Simulation summary

reaction Ru(cymene)(chd)* → Ru(cyclo[C(CH(CH2)(CH3))CHCHC(CH3)CHCH])(chd)* + H* on Ru(10-15) precovered with 5.9 O per nm², 1.69 nm² cell, chd: 1,3-cyclohexadiene, cymene: p-cymene
functional: RPBE//rev-vdW-DF2
remark: the layer rearranges into a higher form than its reference, and a lower one may exist; an adsorbate's ring lies on the surface, and has nearly left its metal; an adsorbed state may be short-lived; it may split as it lands; the search may have missed a lower arrangement of the layer; the reactant is unbound in this method, so this means little
energy barrier for the surface reaction from the adsorbed initial state: 0.77 eV

elementary step Mo(CO)6* → Mo(CO)5* + CO* on the Si-terminated tetragonal MoSi2(112) slab bearing 4.8 I per nm², 1.65 nm² surface supercell
functional: optB88-vdW//rev-vdW-DF2
remark: the same calculation in rev-vdW-DF2 missed its lab check on clean surfaces' barriers
energy barrier for the surface reaction from the adsorbed initial state: 1.34 eV
ETS − E(gas-phase reactant): 0.82 eV

AlHI* → AlH* + I* on Al/Cu-terminated θ-CuAl2(101)
functional: optB88-vdW//rev-vdW-DF2
remark: the same calculation in rev-vdW-DF2 missed its lab check
energy barrier for the surface reaction from the adsorbed initial state: 0.25 eV

surface reaction Al(Me-amd)Cl(ads) → Al(Me-amd)(ads) + Cl(ads) on RuAl(110) with mixed Al/Ru termination, Me-amd: N,N'-dimethylacetamidinate
functional: RPBE//rev-vdW-DF2
remark: the top lies below the separated reactants or products
energy barrier for the surface reaction from the adsorbed initial state: -0.19 eV

reaction Si2H6* → 2 SiH3* on Co/Si-terminated CoSi(100) precovered with 1.3 iPr-amd per nm², 1.56 nm² cell, iPr-amd: N,N'-diisopropylacetamidinate
functional: rev-vdW-DF2
remark: this method missed its lab check on clean surfaces' barriers; it may split as it lands; the barrier may be too high, as the path starts above the reactants' lowest state
energy barrier for the surface reaction from the adsorbed initial state: 1.17 eV

the reaction Ti(CH3)Cl3* → TiCl3* + CH3* on Al-terminated Al3Ti(110) precovered with 5.7 C2H5 per nm², 1.4 nm² cell
functional: r²SCAN+rVV10//rev-vdW-DF2
remark: the same calculation in rev-vdW-DF2 missed its lab check on clean surfaces' barriers; an adsorbed state may be short-lived; the program warned about an electronic state; the layer rearranges into a higher form than its reference, and a lower one may exist; a lower path may have been missed; only an estimate, as no saddle converged
energy barrier for the surface reaction from the adsorbed initial state: 1.74 eV

CHCCCHCO* dissociation into CHCCCH* and CO* on Rh(100)
functional: optB88-vdW//rev-vdW-DF2
remark: the same calculation in rev-vdW-DF2 missed its lab check
energy barrier for the surface reaction from the adsorbed initial state: 0.57 eV

MoHF5* → MoF5* + H* on Mo(110)
functional: optB88-vdW//rev-vdW-DF2
remark: the same calculation in rev-vdW-DF2 missed its lab check; the saddle is mainly another motion than the bond's breaking
energy barrier for the surface reaction from the adsorbed initial state: 0.44 eV

HfHCl2* → HfHCl* + Cl* on Hf/N-terminated HfN(100)
functional: r²SCAN+rVV10//rev-vdW-DF2
remark: the same calculation in rev-vdW-DF2 missed its lab check
energy barrier for the surface reaction from the adsorbed initial state: 0.71 eV

CH3CHCHC* dissociation into CH3CCHC* + H* on ScSi(010) (Sc/Si termination, c < a < b setting)
functional: optB88-vdW//rev-vdW-DF2
remark: the same calculation in rev-vdW-DF2 missed its lab check
energy barrier for the surface reaction from the adsorbed initial state: 0.80 eV

reaction Cu(Cp)* → Cu(cyclo[CCHCHCHCH])* + H* on Cu(111)
functional: RPBE//rev-vdW-DF2
energy barrier for the surface reaction from the adsorbed initial state: 2.14 eV

iodine transfer to the surface (SiH2I2* → SiH2I* + I*) on Si-terminated NbSi2(10-12) with an initial Si adatom density of 13.7 nm⁻², 1.53 nm² surface supercell
functional: optB88-vdW//rev-vdW-DF2
remark: the same calculation in rev-vdW-DF2 missed its lab check on clean surfaces' barriers; the layer has a lower arrangement that the search missed
energy barrier for the surface reaction from the adsorbed initial state: 0.25 eV
ETS − E(gas-phase reactant): -0.52 eV

cyclo[C(CH3)(O)CHCHCHCH]* dissociating to (MeCp)* + O* on platinum(111)
functional: r²SCAN+rVV10//rev-vdW-DF2
remark: the same calculation in rev-vdW-DF2 missed its lab check
energy barrier for the surface reaction from the adsorbed initial state: 0.93 eV

bond scission in Ir(CH2CHCH2)(CO)3* to give Ir(CH2CHCH2)(CO)2* and CO* on Ir(211) with a pre-existing CH2CHCH2 adlayer of density 2.2 nm⁻², 1.82 nm² surface supercell
functional: r²SCAN+rVV10//rev-vdW-DF2
remark: the same calculation in rev-vdW-DF2 missed its lab check on clean surfaces' barriers; it may split as it lands
energy barrier for the surface reaction from the adsorbed initial state: 0.16 eV

the reaction Al(N(CH3)2)(acac)* → Al(N(CH3)2)* + acac* on Al/Cu-terminated η2-CuAl(001) (axes b < c < a), acac: acetylacetonate
functional: RPBE//rev-vdW-DF2
energy barrier for the surface reaction from the adsorbed initial state: 1.57 eV

reaction Ti(N(CH3)2)3(Cp)* → Ti(CH3NCH2)(N(CH3)2)2(Cp)* + H* on Si-terminated C54-TiSi2(111) precovered with 8.8 Si per nm², 1.82 nm² surface supercell
functional: optB88-vdW//rev-vdW-DF2
remark: the same calculation in rev-vdW-DF2 missed its lab check on clean surfaces' barriers; the barrier may be too high, as the path starts above the reactants' lowest state; the search may have missed a lower arrangement of the layer
energy barrier for the surface reaction from the adsorbed initial state: 1.01 eV
ETS − E(gas-phase reactant): -0.58 eV
TS energy shift, covered minus clean surface, gas-referenced: -0.34 eV